Calculated properties

Calculations on SrLaAu3 [Cmcm] with DFT-PBEsol yield a lowest optical phonon frequency at Γ (imaginary shown as negative) of 26.73 cm⁻¹. Calculations on Zr2Mo3Si4 [P21/c] with DFT-PBEsol yield a lowest optical phonon frequency at Γ (imaginary shown as negative) of 114.6 cm⁻¹. With PET-OMat-S (machine-learned potential), we obtain for Cr3Al4 [I4/mmm] a lowest optical phonon frequency at Γ (imaginary shown as negative) of 145.7 cm⁻¹. With DFT-PBEsol, we obtain for BaSr3Pd [I4mm] a lowest optical phonon frequency at Γ (imaginary shown as negative) of 55.23 cm⁻¹. Calculations on Cu2ZnSiS3Se [Cm] with PET-MAD-S 1.6 (machine-learned potential) yield a lowest optical phonon frequency at Γ (imaginary shown as negative) of 70.76 cm⁻¹. Calculations on CoCu2 [P-6m2] with DFT-PBEsol yield a lowest optical phonon frequency at Γ (imaginary shown as negative) of 59.83 cm⁻¹. With SevenNet-l3i5+D3(BJ) (machine-learned potential), we obtain for digallium pentatelluride (Ga2Te5) [Cmc2_1] a lowest optical phonon frequency at Γ (imaginary shown as negative) of 19.16 cm⁻¹. With DFT-PBEsol, we obtain for ZrNb4Mn5 [P4/mmm] a lowest optical phonon frequency at Γ (imaginary shown as negative) of 54.67 cm⁻¹. With DFT-PBEsol, we obtain for Sc2Pt2Ga3Al [Cm] a lowest optical phonon frequency at Γ (imaginary shown as negative) of 87.44 cm⁻¹. With DFT-PBEsol, we obtain for CaAu2Zn5 [Immm] a lowest optical phonon frequency at Γ (imaginary shown as negative) of 40.42 cm⁻¹. With DFT-PBEsol, we obtain for Mn2Fe [C2/m] a lowest optical phonon frequency at Γ (imaginary shown as negative) of 166.8 cm⁻¹. Calculations on Ti3Ir2CuGaAl2 [Amm2] with PET-MAD-S 1.6 (machine-learned potential) yield a lowest optical phonon frequency at Γ (imaginary shown as negative) of 89.77 cm⁻¹. With DFT-PBEsol, we obtain for ScHfIr2 [P4/mmm] a lowest optical phonon frequency at Γ (imaginary shown as negative) of 83.19 cm⁻¹. With DFT-PBEsol, we obtain for TiIr3 [P6_3/mmc] a lowest optical phonon frequency at Γ (imaginary shown as negative) of 99.84 cm⁻¹. Calculations on K4ZnSb2 [R-3m] with DFT-PBEsol yield a lowest optical phonon frequency at Γ (imaginary shown as negative) of 25.15 cm⁻¹. Calculations on SrPdIn [P-62m] with DFT-PBEsol yield a lowest optical phonon frequency at Γ (imaginary shown as negative) of 62.90 cm⁻¹.